Within r2SCAN+rVV10, amorphous Al61Mg17B14Ti8 oxide (remark: a learned potential made the glass; this method failed its lab check; its conductivities tend to be low) is found to have a thermal conductivity (Allen-Feldman, 600 K) of 1.56 W/mK.
melt-quenched amorphous aluminum hafnium silicon oxynitride (Hf/(Al+Hf+Si) = 0.17, Si/(Al+Hf+Si) = 0.07, N/(N+O) = 0.08) was studied in r2SCAN+rVV10 (remark: a learned potential made the glass; this method failed its lab check; its conductivities tend to be low), where its thermal conductivity (Allen-Feldman, 100 K) equals 0.420 W/mK, its thermal conductivity (Allen-Feldman, 150 K) equals 0.666 W/mK, its thermal conductivity (Allen-Feldman, 200 K) equals 0.862 W/mK, its thermal conductivity (Allen-Feldman, 250 K) equals 1.01 W/mK, its thermal conductivity (Allen-Feldman, 400 K) equals 1.26 W/mK and its thermal conductivity (Allen-Feldman, 500 K) equals 1.34 W/mK.
amorphous Si57Ca43 oxynitride with 31% N was studied in r2SCAN+rVV10 (remark: a learned potential made the glass; this method failed its lab check; its conductivities tend to be low), where its thermal conductivity (Allen-Feldman, 600 K) equals 1.04 W/mK.
melt-quenched amorphous Se0.47As0.23Ag0.21Ge0.09 was studied in r2SCAN+rVV10 (remark: a learned potential made the glass; this method failed its lab check; its conductivities tend to be low), where its thermal conductivity (Allen-Feldman, 600 K) equals 0.191 W/mK.
Within r2SCAN+rVV10, melt-quenched amorphous hafnium lanthanum oxynitride (La/(Hf+La) = 0.43, N/(N+O) = 0.28) (remark: a learned potential made the glass; this method failed its lab check; its conductivities tend to be low) is found to have a thermal conductivity (Allen-Feldman, 600 K) of 0.816 W/mK.
Within r2SCAN+rVV10, melt-quenched amorphous Si0.56Ge0.25Zn0.12Ti0.07O1.88 (remark: a learned potential made the glass; this method failed its lab check; its conductivities tend to be low) is found to have a thermal conductivity (Allen-Feldman, 600 K) of 0.773 W/mK.
amorphous As15Ge7Se78 was studied in r2SCAN+rVV10 (remark: a learned potential made the glass; this method failed its lab check; its conductivities tend to be low), where its thermal conductivity (Allen-Feldman, 100 K) equals 0.124 W/mK, its thermal conductivity (Allen-Feldman, 150 K) equals 0.131 W/mK, its thermal conductivity (Allen-Feldman, 200 K) equals 0.134 W/mK, its thermal conductivity (Allen-Feldman, 250 K) equals 0.135 W/mK, its thermal conductivity (Allen-Feldman, 400 K) equals 0.137 W/mK and its thermal conductivity (Allen-Feldman, 500 K) equals 0.137 W/mK.
melt-quenched amorphous Ti0.47Zn0.34Nb0.19O1.75 was studied in r2SCAN+rVV10 (remark: a learned potential made the glass; this method failed its lab check; its conductivities tend to be low), where its thermal conductivity (Allen-Feldman, 100 K) equals 0.486 W/mK, its thermal conductivity (Allen-Feldman, 150 K) equals 0.685 W/mK, its thermal conductivity (Allen-Feldman, 200 K) equals 0.828 W/mK, its thermal conductivity (Allen-Feldman, 250 K) equals 0.929 W/mK, its thermal conductivity (Allen-Feldman, 400 K) equals 1.09 W/mK and its thermal conductivity (Allen-Feldman, 500 K) equals 1.14 W/mK.
Within r2SCAN+rVV10, melt-quenched amorphous aluminum silicon barium oxynitride (Si/(Al+Si+Ba) = 0.35, Ba/(Al+Si+Ba) = 0.07, N/(N+O) = 0.4) (remark: a learned potential made the glass; this method failed its lab check; its conductivities tend to be low) is found to have a thermal conductivity (Allen-Feldman, 100 K) of 0.453 W/mK, a thermal conductivity (Allen-Feldman, 150 K) of 0.713 W/mK, a thermal conductivity (Allen-Feldman, 200 K) of 0.908 W/mK, a thermal conductivity (Allen-Feldman, 250 K) of 1.05 W/mK, a thermal conductivity (Allen-Feldman, 400 K) of 1.30 W/mK and a thermal conductivity (Allen-Feldman, 500 K) of 1.38 W/mK.
Within r2SCAN+rVV10, melt-quenched amorphous Si0.58Al0.24Sr0.11B0.07O1.73 (remark: a learned potential made the glass; this method failed its lab check; its conductivities tend to be low) is found to have a thermal conductivity (Allen-Feldman, 100 K) of 0.414 W/mK, a thermal conductivity (Allen-Feldman, 150 K) of 0.573 W/mK, a thermal conductivity (Allen-Feldman, 200 K) of 0.685 W/mK, a thermal conductivity (Allen-Feldman, 250 K) of 0.765 W/mK, a thermal conductivity (Allen-Feldman, 400 K) of 0.905 W/mK and a thermal conductivity (Allen-Feldman, 500 K) of 0.955 W/mK.
Within r2SCAN+rVV10, amorphous C53Si26N14O7 at 2.955 g/cm³ (remark: a learned potential made the glass; this method failed its lab check; its conductivities tend to be low) is found to have a thermal conductivity (Allen-Feldman, 600 K) of 1.68 W/mK.
amorphous Ge41As20Sb8Te31 was studied in r2SCAN+rVV10 (remark: a learned potential made the glass; this method failed its lab check; its conductivities tend to be low), where its thermal conductivity (Allen-Feldman, 600 K) equals 0.174 W/mK.